First-principles data

formula	symmetry	case	functional	remark	result
Fe2Pt5Ge	Pbam	Al incorporated on the Ge sublattice, 1/4 substitution	HSE12s	-	DOS near EF (about ±0.4 eV) 0.185 states/eV per atom; M_tot per cell 0.002 Bohr magnetons; maximum local spin moment 3.674 Bohr magnetons
Co7Cu3	P3m1	-	WC	-	DOS near EF (about ±0.4 eV) 0.842 states/eV per atom; spin polarization P close to the Fermi level -44.79 %; maximum local spin moment 1.628 Bohr magnetons
SrAgCu2Sb2	P-3m1	Ga incorporated on the Sb sublattice, 1/8 substitution	vdW-DF3-opt1	-	DOS near EF (about ±0.4 eV) 0.378 states/eV per atom
MgZr4Cu	P4/mmm	neutral Cu vacancy, supercell size: 24 atoms	r2SCAN meta-GGA	-	DOS near EF (about ±0.4 eV) 0.771 states/eV per atom
Pd6Sn2Te	P-62m	Pb incorporated on the Pd sublattice (13-fold site), 1/18 substitution	r2SCAN meta-GGA	-	DOS near EF (about ±0.4 eV) 0.408 states/eV per atom
Ni2ZnSnPb3	Cm	-	DFT-LDA	-	DOS near EF (about ±0.4 eV) 0.448 states/eV per atom
Ti2Rh4NiPd	Cmmm	-	DFT-LDA	-	DOS near EF (about ±0.4 eV) 0.908 states/eV per atom
TaW2S4Se2	-	vanadium incorporated on the Ta sublattice in a sheet, 1/5 substitution	r2SCAN meta-GGA	doubtful: the cells may be in different spin or electronic states, so their differences needn't come from the stated change	DOS near EF (about ±0.4 eV) 0.262 states/eV per atom
Zr2ZnIn	P4/mmm	-	DFT (PBEsol)	-	DOS near EF (about ±0.4 eV) 0.801 states/eV per atom
NbMoN	P3m1	-	r2SCAN meta-GGA	-	DOS near EF (about ±0.4 eV) 0.605 states/eV per atom
SrMg4Ga2	Cmmm	neutral B interstitial defect, supercell size: 42 atoms	r2SCAN meta-GGA	-	DOS near EF (about ±0.4 eV) 0.369 states/eV per atom
Y8IrZn2	C2/m	-	vdW-DF3-opt1	-	DOS near EF (about ±0.4 eV) 0.925 states/eV per atom
Pt3Al	P4/mbm	Sc incorporated on the Al sublattice, 1/8 substitution	mBEEF	-	DOS near EF (about ±0.4 eV) 0.543 states/eV per atom
Sr3Si5	P31m	neutral H interstitial defect, supercell size: 24 atoms	DFT (PBEsol)	-	DOS near EF (about ±0.4 eV) 0.318 states/eV per atom
CaIrCoSi2	I-4m2	neutral Ca-on-Ir antisite, 25-atom cell	DFT (PBEsol)	-	DOS near EF (about ±0.4 eV) 0.547 states/eV per atom
IrPdZnSn	I-4m2	neutral Ir vacancy, supercell size: 32 atoms	HSE06 hybrid DFT	-	DOS near EF (about ±0.4 eV) 0.284 states/eV per atom